Simulation summary

YAG (Y₃Al₅O₁₂), Zr_Al, site 16a at 0 0 0; r2SCAN with HSE06 band edges (remark: further charges may be stable); number of singly occupied orbitals in the +1 charge state: 0.00; number of singly occupied orbitals in the 0 charge state: 1
Sr₂PO₃N (Pnma), Cl_O, site 8d at 0.23 0.53 0.33, in the growth that favours it most; r2SCAN with HSE06 band edges (remark: further charges may be stable); formation energy (charge +1, Fermi level at VBM): 0.74 eV; formation energy (charge 0, Fermi level at VBM): 4.10 eV; formation energy (charge -1, Fermi level at VBM): 7.26 eV
SrSn(PO₄)₂ (C2/c), V_O, site 8f at 0.05 0.28 0.1, in the growth that favours it most; r2SCAN with HSE06 band edges (remark: further charges may be stable); defect formation energy at mid-gap: 1.56 eV
Pd(IO₃)₂ (Pbca), C_O, site 8c at 0.12 0.68 0.61, in equilibrium with the phases into which the crystal would decompose; r2SCAN+rVV10 with HSE06 band edges (remark: further charges may be stable); formation energy (charge +2, Fermi level at VBM): 7.10 eV; formation energy (charge 0, Fermi level at VBM): 6.10 eV
SrZrF6 (Cmme), O on F's site, site 8m at 0 0.08 0.15; r2SCAN with HSE06 band edges; number of singly occupied orbitals in the +3 charge state: 0.00; number of singly occupied orbitals in the +2 charge state: 1; number of singly occupied orbitals in the 0 charge state: 1; number of singly occupied orbitals in the -1 charge state: 0.00
ordered Hf₀.₂₅Zr₀.₇₅O₂ (I4̄2m), N_O, site 8i at 0.25 0.25 0.85; HSE (remark: further charges may be stable); transition level ε(3+/+) measured from the VBM: 1.99 eV; transition level ε(3+/+) measured down from the CBM: 3.85 eV; transition level ε(+/−) measured from the VBM: 2.46 eV; transition level ε(+/−) measured down from the CBM: 3.38 eV
BaPdF₄ (I4/mcm), (001) surface, terminated by a half layer of Pd over 2 F; r²SCAN; surface energy σ: 0.29 J m-2
Co3Sb4O6F6 (R3), (02-21) surface, ending in half a plane of O2F2 over Sb and, on the other side, ending in half a plane of O2F2 over 2 Sb; r2SCAN+U; average surface formation energy: 0.42 J m-2; directionally averaged mean tensile surface stress f: 0.8 N/m
cubic GaP, Zn_Ga-Mg_Ga complex; HSE; pair binding energy for Fermi energy at the valence band edge (energy released on pairing): 0.04 eV; pair binding energy for Fermi energy at mid-gap (energy released on pairing): -0.35 eV; pair binding energy for Fermi energy at the conduction band edge (energy released on pairing): -0.35 eV; pair binding energy for neutral defects (energy released on pairing): 0.04 eV
CaZnGe (P6₃/mmc), dilute Nb impurity; r²SCAN (remark: it replaces Ca; with a chemical potential of -1.78 eV for the replaced atom); ΔH_sol (elemental solute reference): 1.18 eV
AlN (P42/mnm), N on Al's site; HSE; transition level ε(2+/+) measured from the VBM: 1.02 eV; transition level ε(2+/+) measured down from the CBM: 4.18 eV; transition level ε(+/0) measured from the VBM: 2.31 eV; transition level ε(+/0) measured down from the CBM: 2.89 eV; transition level ε(0/−) measured from the VBM: 2.59 eV; transition level ε(0/−) measured down from the CBM: 2.61 eV
SrTiO₃ (P4mm), V_O, site 1b at 0.5 0.5 0.02; r2SCAN with HSE06 band edges (remark: further charges may be stable; By its imaginary polar vibration the perfect crystal would distort at 0 K, and these numbers are for the undistorted form); transition level ε(2+/+) measured from the VBM: 3.35 eV; transition level ε(2+/+) measured down from the CBM: 0.00 eV; transition level ε(+/0) measured from the VBM: 3.36 eV; transition level ε(+/0) measured down from the CBM: 0.00 eV
BaSiO₃ (P2₁2₁2₁), K_Ba; DD-RSH-CAM (remark: further charges may be stable); 0–0 transition energy for electron capture starting from charge state 0: 6.32 eV; lattice reorganization energy λ (e⁻ capture, initial q = 0): 1.71 eV; avg. phonon energy (e⁻ capture at q = 0): 76 meV; classical activation energy for non-radiative electron capture by a centre of charge 0: 3.11 eV; vertical emission energy for radiative electron capture by the 0 state: 4.61 eV; PL FWHM (300 K, electron capture, initial charge 0): 0.89 eV
BaZn₃V₂O₈(OH)₂ (R3̄m), F_O, site 18h at 0.16 0.84 0.56; HSE (remark: By its imaginary polar vibration the perfect crystal would distort at 0 K, and these numbers are for the undistorted form); transition level ε(+/0) measured from the VBM: 2.97 eV; transition level ε(+/0) measured down from the CBM: 1.69 eV
NdAuSn (P63/mmc), (21-30) surface, ending in Au (out of AuSn) over Sn (out of AuSn) and 2 Nd; r²SCAN; change in distance of the outermost Au atoms from the slab midplane on relaxation: -0.46 Å
Li₄Ta₃NbO₁₂ (R3), V_O, site 9b at 0.05 0.34 0.61, in the growth that favours it most; r2SCAN with HSE06 band edges (remark: further charges may be stable); formation energy (charge +2, Fermi level at VBM): -5.43 eV; formation energy (charge +1, Fermi level at VBM): -1.38 eV; formation energy (charge 0, Fermi level at VBM): 3.04 eV